DFT results

With transition-state theory with Eckart tunneling on ωB97M-V//ωB97X-D3(BJ), we obtain for the gas-phase ligand exchange Rh(EtCp)(chd) + AlH3 → RhH(chd) + AlH2(EtCp) (chd: 1,3-cyclohexadiene) (remark: not checked against measurements; in ωB97M-V at 300 °C it's limited by the products' separation, so only an upper bound) a log10(k∞/k_coll) at 100 °C of -18.2, a log10(k∞/k_coll) at 200 °C of -13.8, a log10(k∞/k_coll) at 300 °C of -10.8 and a log10(k∞/k_coll) at 400 °C of -8.8.

Calculations on a Pb substitutional on Ca (Pb_{Ca}) in fluorite CaF2 with r²SCAN with HSE06 band edges (remark: a charge may not be stable; such peaks were too low in GaN) yield a peak emission energy Eem for electron capture at charge +1 (if radiative) of 5.02 eV.

Calculations on an O atom (bonded to 1 Ga and 3 Zn at 1.85 to 2.04 Å) in a-GaZnO (Ga:Zn = 1:5) (non-defective cell, melt-quench realization 5) with LAK on r²SCAN geometries (remark: such values missed their lab check; a learned potential made the glass) yield a ¹⁷O QCC (C_Q) of -2.27 MHz.

With HSE06 ΔSCF on r²SCAN+rVV10 geometries, we obtain for a Si atom (bonded to C and 3 Cl, and to O of the surface) of intact adsorbed SiMeCl3 on hydroxylated monoclinic HfO2 (-111) facet with 2.3 terminal OH and 2.3 μ-OH groups per nm² (θ = 0.76 nm⁻²) (remark: its lab check passed, but had no case like this; at best metastable, as a reacted form is lower) a Si 2p3/2 BE (vs. E_vac of the adsorbate-free surface, one-point calibration to experiment) of 108.26 eV.

With HSE06 ΔSCF on r²SCAN+rVV10 geometries, we obtain for an O atom (bonded to C, and to Al of the surface; O-C 1.30 Å, O-surface Al 1.90 Å) of intact adsorbed CoCp(CO)2 on AlN(10-10) (clean surface) (θ = 1.08 nm⁻²) (remark: not checked against measurements) a core-level O 1s binding-energy shift (relative to O bonded to C in gaseous CoCp(CO)2) of -2.06 eV.

Calculations on an O atom (bonded to 1 In and 2 Ga; 3.06 Å from the defect) at interstitial H (charge -1; as H on metal; nearest metals Ga at 1.9 Å, In at 1.9 Å, Ga at 3.0 Å, Ga at 3.2 Å and Ga at 3.5 Å) in a-InGaO (In:Ga = 1:5) with r²SCAN (remark: not checked against measurements; a learned potential made the glass; usually not the lowest form at this charge; without the cell's charged background, about 0.2 eV higher per unit of positive charge; with the core hole its sign may differ) yield an O 1s binding energy shift in the initial-state approximation, relative to the O mean in the pristine film of -0.27 eV and an initial-state contribution to the O 1s binding energy shift, referenced to the same atom with no defect present of 0.39 eV.

Calculations on outdiffusion of oxygen at the NbSi2(10-12) surface with Si termination (O coverage 1.0 nm⁻², lowest-energy subsurface site (depth ≤ 2.15 Å) → lowest-energy adsorption site) with BEEF-vdW on rescaled rev-vdW-DF2 geometries (remark: not checked against measurements; the saddle leads to a state with a displaced host atom) yield an overall classical barrier height (ZPE excluded) of 0.08 eV.

With optB88-vdW, we obtain for MoS2 [P63/mmc] (2H polytype, in tension along [0001], other stresses relaxed) (remark: the same calculation in r2SCAN+rVV10 missed its lab check) a theoretical tensile strength, taken at the first true-stress peak of 1.90 GPa.